DFT results

With ωB97M-V//ωB97X-D3(BJ), we obtain for the gas-phase ion-pair formation e⁻ + VO(OMe)3 → VO(OMe)2⁻ + OCH3⁺ (rearranged) + e⁻ (remark: not checked against measurements; far from the other functionals) a thermodynamic threshold energy at 0 K of 9.30 eV. Calculations on the reaction 1/2 H2(g) → H(surface) on initially clean Si(111)-(2×2) adatom–rest-atom surface after adsorption of 15.6 H atoms per nm² (lateral cell area of 1.53 nm²) with r²SCAN+rVV10 (remark: this method missed its lab check on metals; a rebuilt layer, which a real surface needn't reach) yield a mean ΔE_rxn from zero up to this coverage of -0.51 eV and an average ΔE of reaction over the coverage range from 11.7 per nm² to the present coverage of 0.13 eV. Calculations on a Zn atom (bonded to 4 O; 3.72 Å from the defect) at an O vacancy holding two H (charge +2; as one H on metal and a hydroxyl; the missing O was bonded to 4 Zn; nearest metals Zn at 2.1 Å, Zn at 2.2 Å, Zn at 2.3 Å, Zn at 2.8 Å and Zn at 3.7 Å) in amorphous Ga-Zn-O with Ga:Zn = 1:5 with LAK on r²SCAN geometries (remark: such values missed their lab check; a learned potential made the glass) yield a ⁶⁷Zn quadrupole coupling C_Q (eQV_zz/h) of 21.2 MHz. Calculations on a substrate-free ZrO2 film with a thickness of 6 cation layers, cut parallel to the (100) plane of the polar Pca21 crystal (polar axis c, 1×2 cell, bare, doped with 1 Ti for Zr per 51 Å² cell, dopants in the second cation layer) with r²SCAN on r²SCAN+rVV10 geometries (remark: the same calculation in r2SCAN+rVV10 missed its lab check; the doped film is only metastable; includes the doped film's leaving its phase with the dopants in the middle) yield a Ti segregation energy relative to the film centre (negative if favourable) of 0.326 eV per Ti. With scalar-relativistic Hartree-Fock, we obtain for an isolated pair of neutral Sn and Pt atoms (lowest electronic state found, spin-unrestricted) (remark: unlike r2SCAN's) a number of excess majority-spin electrons at a distance of 0.45 Å of 2, a number of excess majority-spin electrons at a distance of 0.6 Å of 2 and a number of excess majority-spin electrons at a distance of 1.5 Å of 2. Calculations on tetrakis(ethylmethylamido)hafnium adsorbed on SiOCH, modeled as methylated amorphous SiO2 with 2.8 Si-CH3 and 1.4 OH per nm² (lateral cell area: 1.45 nm²) with ωB97M-V//r²SCAN+rVV10 (remark: not checked against measurements; one patch of a glass that a learned potential made; the slab may have a lower form) yield an energy change on adsorption of the intact molecule (negative if bound) of -1.12 eV. Calculations on a Ga atom (bonded to 4 O at 1.80 to 1.94 Å) in amorphous InGaZnO4 (cooled at 270 K/ps) (defect-free, quenched sample 3) with r²SCAN with semicore states (remark: such values missed their lab check; a learned potential made the glass) yield a ⁷¹Ga quadrupolar coupling constant C_Q of 22.4 MHz. With r²SCAN+rVV10, we obtain for ethyl thiol on an unpassivated tungsten (110) surface (coverage 0.88 per nm², reacted: split into C2H5S (on W) and H (on W), 1 S-H bond opened) (remark: this method missed its lab check; other products may be lower) an energy of reactive adsorption from the gas phase, negative for exothermic adsorption of -3.74 eV. Calculations on a Ga atom (neighbours O at 1.90, 1.92, 1.93 and 2.06 Å; nearest metal Ga at 2.79 Å; 1.58 Å from the defect) at an O vacancy (charge +1; the missing O was bonded to 1 In and 2 Ga; nearest metals Ga at 1.6 Å, Ga at 1.7 Å, In at 2.6 Å, Ga at 3.3 Å and In at 3.7 Å) in amorphous In-Ga-O with In:Ga = 1:5 with r²SCAN (remark: not checked against measurements; a learned potential made the glass; this method's Ga and In couplings were 30 to 70% too small in two measured radicals; the isotropic part lacks core polarization; this form is never the stable one in HSE06) yield an isotropic average Tr(A)/3 of the ⁶⁹Ga hyperfine tensor of 735 MHz, a ⁶⁹Ga hyperfine tensor principal component with the smallest absolute value of 708 MHz, a ⁶⁹Ga HFC tensor principal value of intermediate magnitude of 709 MHz and a principal value of A(⁶⁹Ga) with the largest magnitude of 788 MHz. Calculations on the gas-phase reaction AlH3(C2H4) → AlH3 + C2H4 with a collision-limit estimate on CCSD(T)//PBE0-D3(BJ) (remark: not checked against measurements) yield an upper bound on log10(k∞/s⁻¹) at 200 °C of 11.9, an upper bound on log10(k∞/s⁻¹) at 300 °C of 12.6 and an upper bound on log10(k∞/s⁻¹) at 400 °C of 13.0. Calculations on an O atom (bonded to 3 Ga; to 4 Ga without the defect; 2.79 Å from the defect) at interstitial H (charge +1; as a hydroxyl; nearest metals Ga at 2.5 Å, Ga at 2.7 Å, Ga at 2.8 Å, Ga at 2.8 Å and Ga at 2.8 Å) in Ga2O3 (amorphous) with r²SCAN (remark: such values missed their lab check; a learned potential made the glass; the sign means little, as η is near 1) yield a C_Q(¹⁷O) of 4.07 MHz and an EFG asymmetry parameter η of 0.98. Calculations on gaseous GeCl3(NMe2)⁻ (doublet, anion of: trichloro(dimethylamino)germane) with ωB97X-D3(BJ) yield a q_Hirshfeld(Ge) of 0.28 e, a minimum Hirshfeld charge on a single Cl atom of -0.37 e, a highest net charge on an individual chlorine atom from Hirshfeld population analysis of -0.26 e, a Hirshfeld partial charge of the N(CH3)2 ligand of -0.28 e, a Hirshfeld spin density on Ge of 0.44 and a lowest Hirshfeld atomic spin density among the Cl atoms of 0.08. With LAK on r²SCAN geometries, we obtain for an O atom (bonded to 2 In and 2 Ga; 3.43 Å from the defect) at interstitial H (charge +1; as a hydroxyl; nearest metals In at 2.6 Å, Ga at 2.8 Å, In at 2.8 Å, Ga at 3.0 Å and Ga at 3.0 Å) in amorphous In-Ga oxide (In:Ga = 1:1) (remark: such values missed their lab check; a learned potential made the glass) a C_Q(¹⁷O) of 1.40 MHz. With PBEsol ΔSCF on r²SCAN+rVV10 geometries, we obtain for a C atom (in C4H10Ga; bonded to 2 H, C and Ga; one of 2 alike) of reacted GaEt3 (split into C4H10Ga (on Ru) and C2H5 (on Ru)) on (0001) face of ruthenium with 25% of its hcp hollows filled by oxygen in a 2×2 superstructure (at a coverage of 0.99/nm²) (remark: not checked against measurements; other products may be lower) a core-level C 1s binding-energy shift (relative to C bonded to 2 H, C and Ga in gaseous GaEt3, after adding the adsorbate-free surface's work function) of -0.91 eV. Calculations on a suspended 1.09 nm diameter [111]-oriented nanowire of PtAl in P2_13 (54-atom Al27Pt27 repeat unit) with PBEsol on rescaled r²SCAN geometries (remark: this method missed its lab check on elements' work functions; partly reconstructed from the ideal cut) yield an electron work function of 4.45 eV. Calculations on the decomposition of surface-bound CHCC to surface-bound CH and C2 on aluminum-terminated Al3Ti(110) with harmonic transition-state theory on r²SCAN+rVV10//rev-vdW-DF2 (remark: the same calculation in rev-vdW-DF2 missed its lab check on barriers) yield a 200 °C forward rate constant, log10(k/s⁻¹) of -5.2, a 300 °C forward rate constant, log10(k/s⁻¹) of -2.0, a 400 °C forward rate constant, log10(k/s⁻¹) of 0.3 and a common logarithm of the rate constant of the back reaction in s⁻¹ per site, at 300 °C and unit coverages of 4.0. Calculations on an O atom (bonded to 3 In at 2.03 to 2.10 Å) in amorphous oxide with a metal composition of In:Ga:Zn = 1:4:1 (non-defective cell, melt-quench realization 2) with HSE06 on r²SCAN geometries (remark: such values missed their lab check; a learned potential made the glass) yield a C_Q(¹⁷O) of 6.53 MHz. With transition-state theory with Eckart tunneling on PBE0-D3(BJ)//ωB97X-D3(BJ), we obtain for the gas-phase reaction Si(CH3)3(N(CH3)2) + SiH3NHSiH3 → Si(CH3)3(N(SiH3)2) + HN(CH3)2 (second reactant: a molecular model of an imide bridge; surface modeled: silicon nitride) (remark: not checked against measurements) a log10(k∞/cm³ molecule⁻¹ s⁻¹) at 100 °C of -31.3, a log10(k∞/cm³ molecule⁻¹ s⁻¹) at 200 °C of -28.2, a log10(k∞/cm³ molecule⁻¹ s⁻¹) at 300 °C of -26.2 and a log10(k∞/cm³ molecule⁻¹ s⁻¹) at 400 °C of -24.8. With PBEsol ΔSCF on HSE06 geometries, we obtain for an Al atom (bonded to 3 O at 1.71 to 2.20 Å and 1 N at 1.90 Å; 2.5 Å from the defect's centre; 1.0 Å into the amorphous Al2O3 from the interface at the N face (000-1) of Al0.25Ga0.75N) at an O vacancy (charge +2; 1.1 Å into the amorphous Al2O3 from the interface at the N face (000-1) of Al0.25Ga0.75N) in a stack of Al2O3 on Al0.25Ga0.75N(0001) (remark: atoms' shifts narrowly missed their lab check; one small model of the interface; the glass has partly ordered; includes a wider rearrangement of the stack; the frozen core made Al's shifts 12% off in test molecules; not converged with the cell's size) an Al 2p binding energy shift with respect to the same atom without the defect of 1.39 eV and an initial-state Al 2p binding energy shift relative to the same atom in the defect-free structure of 1.59 eV. With ωB97M(2)//PBE0-D3(BJ), we obtain for the gas-phase reaction cyclo[CH(CH2CH3)CH2CH2CH2CH2] → cyclo[CH(CH2)CH2CH2CH2CH2] + CH3 (remark: not checked against measurements) a ΔH_rxn at 298 K of 379.1 kJ mol⁻¹. Calculations on BH3 on clean α-Al2O3(0001) (associative (non-dissociative) adsorption at 0.73 nm⁻²) with HSE06-D3//r²SCAN+rVV10 (remark: not checked against measurements) yield an E_ads (vs. ½ B2H6) of -0.90 eV. Calculations on slip by 1/3[-12-10] on the (10-10) plane in CdSe (cadmium(II) selenide) in P6_3mc (glide between the more closely spaced pair of atomic layers, 1.25 Å apart) with LDA on r²SCAN geometries (remark: not checked against measurements) yield an unstable SFE with out-of-plane relaxation only of 1013 mJ/m². Calculations on gaseous AlCl2⁻ (singlet, anion of: aluminium dichloride) with ωB97X-D3(BJ) yield a q_Hirshfeld(Al) of -0.14 e and a Hirshfeld net atomic charge on each chlorine of -0.43 e. With HSE06 on r²SCAN geometries, we obtain for an In atom (bonded to 5 O; 3.95 Å from the defect) at an O vacancy holding one H (charge +1; as H on metal; the missing O was bonded to 2 In and 1 Ga; nearest metals In at 2.0 Å, In at 2.2 Å, Ga at 2.9 Å, In at 3.3 Å and In at 3.9 Å) in amorphous In-Ga-Zn oxide (In:Ga:Zn = 4:1:1) (remark: such values missed their lab check, which had only other elements; a learned potential made the glass; includes a lasting rearrangement of the glass) a ¹¹⁵In quadrupolar coupling constant C_Q of -206 MHz. Calculations on an unsupported (111) thin film of brookite-phase TiO2 with 2 cation layers (indexed with a = 9.2 Å, b = 5.4 Å, c = 5.1 Å, no adsorbates) with r²SCAN on r²SCAN+rVV10 geometries (remark: not checked against measurements) yield a surface energy per unit area (mean of both faces) of 1.0 J/m^2 and an absolute vacuum-level difference between the two surfaces of 0.11 eV. Calculations on a cubic-derived (Fm-3m) HfO2 (111) film with 5 layers of metal ions and vacuum on both sides (H2O coverage of 4 per 44 Å² on each side) with r²SCAN+rVV10 (remark: not checked against measurements; the lowest empty level may be a vacuum state; the film left that phase as it relaxed, and what it became depends on the search; some molecules are loosely bound and turn easily; sensitive to the arrangement of H; the k-mesh can miss a band edge) yield an electron affinity Eea of the termination with the higher vacuum energy of 0.59 eV, an electron affinity (E_vac − EC), lower-E_vac surface of 0.53 eV and a calculated bandgap (counting any surface states) of 4.9 eV. With LAK on r²SCAN geometries, we obtain for an O atom (bonded to 4 In; 2.77 Å from the defect) at an O vacancy holding one H (charge -1; as H on metal; the missing O was bonded to 3 In; nearest metals Ga at 1.6 Å, In at 2.1 Å, In at 2.1 Å, In at 2.2 Å and In at 3.9 Å) in amorphous In-Ga-Zn oxide (In:Ga:Zn = 10:1:1) (remark: such values missed their lab check; a learned potential made the glass; it may ionize in a larger cell; metals trap two of the electrons, and in HSE06 such forms are almost never as stable as charge +1) a C_Q(¹⁷O) of 1.86 MHz. Calculations on Cu interstitial at the (111) intrinsic stacking fault in AlAs (aluminium arsenide) in F-43m (defect charge of +1) with PBEsol on r²SCAN geometries (remark: not checked against measurements) yield a minimum segregation energy over sites in the planar fault, for the side of the polar fault on which the defect has the lower energy, negative if bound to the fault of 0.123 eV and a minimum segregation energy over sites near the planar fault, for the side of the polar fault on which the defect has the lower energy, negative if bound to the fault of -0.005 eV. Calculations on antipolar Pbca-ZrO2 with 6.25% of the host cations replaced by yttrium and 1.56% of the oxygen sites left vacant to compensate (on a (001) polar-phase template at -2% epitaxial strain, in its own energetically favored orientation, one Zr30Y2O63 quasirandom configuration) with HSE06 on r²SCAN+rVV10 geometries (remark: not checked against measurements) yield a highest occupied energy level vs. that of the ferroelectric Pca2_1 film, aligned on the anions of -0.16 eV and a ΔE_CBM vs polar Pca21 film (anion alignment) of -0.05 eV. With r²SCAN+rVV10 on rescaled PBEsol geometries, we obtain for the (13 11 -1)-oriented surface of Cu (copper) in Fm-3m (off-cut from (110), not reconstructed) (remark: not checked against measurements) a work function of 4.4 eV. Calculations on the gas-phase reaction BiH2(NEtMe) → BiH2(NHMe) + C2H4 with PBE0-D3(BJ) (remark: not checked against measurements) yield a heat of reaction at 298 K (ΔH, negative if exothermic) of 92.9 kJ mol⁻¹ and a reaction entropy ΔSr (298 K, 1 bar) of 162 J/(mol K). Calculations on the surface step CH3C(C)CCH2(ads) → CH3CC(ads) + CH2C(ads) on CsCl-structured RuSi(110) with mixed Ru/Si termination with harmonic transition-state theory on optB88-vdW//rev-vdW-DF2 (remark: the same calculation in rev-vdW-DF2 missed its lab check on barriers) yield a 200 °C forward rate constant, log10(k/s⁻¹) of 2.1, a 300 °C forward rate constant, log10(k/s⁻¹) of 4.2, a 400 °C forward rate constant, log10(k/s⁻¹) of 5.7 and a common logarithm of the rate constant of the back reaction in s⁻¹ per site, at 300 °C and unit coverages of 7.1.